Computed values

PET-MAD, in a cluster expansion on structures that the potential relaxed and DFT didn't run on chalcopyrite MgSnP2, pair: Mg Sn finished: order–disorder transition temperature from an MLIP-based cluster expansion = 1430 K, T for full site disorder (MLIP-based CE) = 1480 K, cluster-expansion antisite content at 1000 K based on a machine-learning force field = 0.1 %, ordering energy from an MLIP-based cluster expansion = 78 meV atom⁻¹
PET-MAD, in a cluster expansion on structures that the potential relaxed and DFT didn't run on CuCdGaS3 in C2221, pair: Cd Cu finished: order–disorder transition temperature from an MLIP-based cluster expansion = 650 K, cluster-expansion antisite content at 1000 K based on a machine-learning force field = 29.2 %, ordering energy from an MLIP-based cluster expansion = 16 meV atom⁻¹
PET-MAD, in a cluster expansion on structures that the potential relaxed and DFT didn't run on Al2SbP in I-42d, pair: P Sb finished: order–disorder transition temperature from an MLIP-based cluster expansion = 470 K, T for full site disorder (MLIP-based CE) = 500 K, cluster-expansion antisite content at 1000 K based on a machine-learning force field = 50 %, ordering energy from an MLIP-based cluster expansion = 15 meV atom⁻¹